Simulation summary

Q: What does HSE06 on r2SCAN geometries give for an O atom (bonded to 2 In and 1 Ga at 1.82 to 2.18 Å) in low-density non-crystalline InGaZnO4 (mass density 5.53 g/cm³) (defect-free, quenched sample 4) (remark: such values missed their lab check; a learned potential made the glass)?
A: The ¹⁷O QCC (C_Q) is 4.18 MHz.